rhombohedral Hf₂IrNi₃ (space group R-3m, no. 166) | DFT-r2SCAN | density of states within about 0.2 eV of the Fermi energy: 0.725 states/eV per atom | direction-averaged resistivity scaling figure of merit (ρ_0λ): 12.92 10⁻¹⁶ Ω m² | resistivity–mean free path product in the basal plane: 13.04 10⁻¹⁶ Ω m² | ρλ figure of merit for c-axis transport: 12.69 10⁻¹⁶ Ω m²
TaWNbRu (space group F-43m) | PET-OMAD-S (machine-learned potential) (remark: without LO-TO splitting) | highest optical phonon frequency at Γ: 246 1/cm
Ti2Ge5C7 (space group R3m), -1.2% biaxial strain in the (0001) plane | r2SCAN0 | theoretical electronic band gap: 2.06 eV
ScGa2AlN4 (space group Amm2), -0.75% uniaxial strain along [100] | DFT (LDA) | theoretical electronic band gap: 2.47 eV
GeSi7 (space group Cm) | r2SCAN0 | V/N: 20.2 A^3/atom
orthorhombic Sr₄Ir₂Pt₂C₃N (space group Fmmm, no. 69) | DFT-r2SCAN (remark: without LO-TO splitting) | highest optical phonon frequency at Γ: 927 1/cm
monoclinic Cd₃PBrI₂ (space group Pm, no. 6), uniaxial strain ∥ [010]: -1.5% | DSH | theoretical electronic band gap: 2.77 eV
orthorhombic TiFe₂Co₂Au (space group Imm2, no. 44), +1% (001) biaxial strain | DFT-r2SCAN (remark: doubtful) | density of states within about 0.2 eV of the Fermi energy: 0.573 states/eV per atom | spin polarization near the Fermi level: -34.07 % | maximum local spin moment: 2.823 μB | strain energy: 2.103 meV/atom | average in-plane stress (tensile positive): 2.460 GPa